Simulation summary

Crystal  Space group  Method  Electronic DOS in a window of about ±0.4 eV centered on the Fermi energy [states/eV per atom]
Pd3Au2CuSn6  P-3m1  rSCAN  0.352